First-principles data

At the r2SCAN level, NiIrSi2 in Pmm2, no. 25 shows a Fermi-level DOS including spin-orbit effects of 0.29 per eV per atom and an atomization energy per atom with SOC of 5.55 eV atom⁻¹.